{"formula": "Sr₃B₂O₆", "sg": "#167", "case": "temperature: 300", "xc": "Boltzmann equation in PET-MAD, on a structure that the potential relaxed and DFT didn't", "share of the lattice thermal conductivity that is tunnelling between modes at 300 K by the Boltzmann equation in a learned potential [%]": 38.76, "share of the heat-carrying phonons' scattering that is by four-phonon collisions at 300 K by the Boltzmann equation in a learned potential [%]": 16.0, "free path beyond which half of the heat is carried at 300 K by the Boltzmann equation in a learned potential [nm]": 1.8, "lattice thermal conductivity along a at 300 K by the Boltzmann equation in a learned potential [W/(m K)]": 1.30, "lattice thermal conductivity along b at 300 K by the Boltzmann equation in a learned potential [W/(m K)]": 1.30, "lattice thermal conductivity along c at 300 K by the Boltzmann equation in a learned potential [W/(m K)]": 1.11}
{"formula": "Al₂O₃", "sg": "#12", "case": "temperature: 300", "xc": "Boltzmann equation in PET-MAD, on a structure that the potential relaxed and DFT didn't", "share of the lattice thermal conductivity that is tunnelling between modes at 300 K by the Boltzmann equation in a learned potential [%]": 1.00, "share of the heat-carrying phonons' scattering that is by four-phonon collisions at 300 K by the Boltzmann equation in a learned potential [%]": 3.0, "free path beyond which half of the heat is carried at 300 K by the Boltzmann equation in a learned potential [nm]": 44.3, "lattice thermal conductivity along a at 300 K by the Boltzmann equation in a learned potential [W/(m K)]": 25.67, "lattice thermal conductivity along b at 300 K by the Boltzmann equation in a learned potential [W/(m K)]": 45.47, "lattice thermal conductivity along c at 300 K by the Boltzmann equation in a learned potential [W/(m K)]": 36.67, "experiment": "Al2O3 (corundum, R-3c): thermal conductivity 0.3 W/(cm K) (in the basal plane, 298 K); Al2O3 (sapphire, R-3c): thermal conductivity 0.4 W/(cm K) (single crystal, along c, 300 K)"}
{"formula": "Ni₃TeO₆", "sg": "#206", "case": "temperature: 300", "xc": "Boltzmann equation in PET-OMat, on a structure that the potential relaxed and DFT didn't", "share of the lattice thermal conductivity that is tunnelling between modes at 300 K by the Boltzmann equation in a learned potential [%]": 12.89, "share of the heat-carrying phonons' scattering that is by four-phonon collisions at 300 K by the Boltzmann equation in a learned potential [%]": 5.8, "free path beyond which half of the heat is carried at 300 K by the Boltzmann equation in a learned potential [nm]": 50.2, "lattice thermal conductivity along a at 300 K by the Boltzmann equation in a learned potential [W/(m K)]": 5.57, "lattice thermal conductivity along b at 300 K by the Boltzmann equation in a learned potential [W/(m K)]": 5.57, "lattice thermal conductivity along c at 300 K by the Boltzmann equation in a learned potential [W/(m K)]": 5.57}
{"formula": "Ca₂Ni₃O₈", "sg": "#12", "case": "temperature: 300", "xc": "Boltzmann equation in PET-MAD, on a structure that the potential relaxed and DFT didn't", "share of the lattice thermal conductivity that is tunnelling between modes at 300 K by the Boltzmann equation in a learned potential [%]": 1.69, "share of the heat-carrying phonons' scattering that is by four-phonon collisions at 300 K by the Boltzmann equation in a learned potential [%]": 2.7, "free path beyond which half of the heat is carried at 300 K by the Boltzmann equation in a learned potential [nm]": 50.5, "lattice thermal conductivity along a at 300 K by the Boltzmann equation in a learned potential [W/(m K)]": 11.26, "lattice thermal conductivity along b at 300 K by the Boltzmann equation in a learned potential [W/(m K)]": 16.70, "lattice thermal conductivity along c at 300 K by the Boltzmann equation in a learned potential [W/(m K)]": 17.65}
{"formula": "chalcopyrite CdSiAs₂", "case": "temperature: 300", "xc": "Boltzmann equation in PET-MAD, on a structure that the potential relaxed and DFT didn't", "share of the lattice thermal conductivity that is tunnelling between modes at 300 K by the Boltzmann equation in a learned potential [%]": 1.37, "share of the heat-carrying phonons' scattering that is by four-phonon collisions at 300 K by the Boltzmann equation in a learned potential [%]": 12.4, "free path beyond which half of the heat is carried at 300 K by the Boltzmann equation in a learned potential [nm]": 235.2, "lattice thermal conductivity along a at 300 K by the Boltzmann equation in a learned potential [W/(m K)]": 8.83, "lattice thermal conductivity along b at 300 K by the Boltzmann equation in a learned potential [W/(m K)]": 8.83, "lattice thermal conductivity along c at 300 K by the Boltzmann equation in a learned potential [W/(m K)]": 8.24}
{"formula": "Ga2SiTe", "sg": "I-42d", "case": "temperature: 300, grain: 20", "xc": "Boltzmann equation in PET-MAD, on a structure that the potential relaxed and DFT didn't", "share of the lattice thermal conductivity that is tunnelling between modes at 300 K by the Boltzmann equation in a learned potential [%]": 0.73, "share of the heat-carrying phonons' scattering that is by four-phonon collisions at 300 K by the Boltzmann equation in a learned potential [%]": 9.4, "free path beyond which half of the heat is carried at 300 K by the Boltzmann equation in a learned potential [nm]": 206.4, "lattice thermal conductivity along a at 300 K by the Boltzmann equation in a learned potential [W/(m K)]": 13.97, "lattice thermal conductivity along b at 300 K by the Boltzmann equation in a learned potential [W/(m K)]": 13.97, "lattice thermal conductivity along c at 300 K by the Boltzmann equation in a learned potential [W/(m K)]": 12.63}
{"formula": "ZnBeO₂", "sg": "#33", "case": "temperature: 300", "xc": "Boltzmann equation in PET-MAD, on a structure that the potential relaxed and DFT didn't", "share of the lattice thermal conductivity that is tunnelling between modes at 300 K by the Boltzmann equation in a learned potential [%]": 1.72, "share of the heat-carrying phonons' scattering that is by four-phonon collisions at 300 K by the Boltzmann equation in a learned potential [%]": 4.3, "free path beyond which half of the heat is carried at 300 K by the Boltzmann equation in a learned potential [nm]": 150.4, "lattice thermal conductivity along a at 300 K by the Boltzmann equation in a learned potential [W/(m K)]": 18.36, "lattice thermal conductivity along b at 300 K by the Boltzmann equation in a learned potential [W/(m K)]": 21.59, "lattice thermal conductivity along c at 300 K by the Boltzmann equation in a learned potential [W/(m K)]": 22.83}
{"formula": "SiSeS", "sg": "#14", "case": "temperature: 300", "xc": "Boltzmann equation in PET-MAD, on a structure that the potential relaxed and DFT didn't", "share of the lattice thermal conductivity that is tunnelling between modes at 300 K by the Boltzmann equation in a learned potential [%]": 2.66, "share of the heat-carrying phonons' scattering that is by four-phonon collisions at 300 K by the Boltzmann equation in a learned potential [%]": 9.9, "free path beyond which half of the heat is carried at 300 K by the Boltzmann equation in a learned potential [nm]": 21.7, "lattice thermal conductivity along a at 300 K by the Boltzmann equation in a learned potential [W/(m K)]": 0.76, "lattice thermal conductivity along b at 300 K by the Boltzmann equation in a learned potential [W/(m K)]": 2.86, "lattice thermal conductivity along c at 300 K by the Boltzmann equation in a learned potential [W/(m K)]": 5.51}